First-principles data

Formula, Space group, System, Theory, Result, experimental value
HgTe, P3221, "Co substituting for Hg, 8.33% Co", HSE06, calculated widest gap in the density of states around E_F 1.212 eV; calculated HOMO-LUMO gap 1.212 eV; net magnetic moment of the simulation cell (spin only) 3 μB; largest local magnetic moment (spin contribution) 2.599 μB, undoped HgTe (F-43m): band gap = 0.0 eV (300 K)
intermetallic RuPt, #123, "(110)-oriented surface, film 7.6 angstroms in thickness", WC+SOC, calculated bandgap energy 0.0 eV, -